First-principles data

gaseous TiCl4(PMe3)⁻, doublet, anion of: tetrachloro(trimethylphosphine)titanium
functional: ωB97X-D3(BJ)
Hirshfeld spin population on the trimethylphosphine ligand: 0.02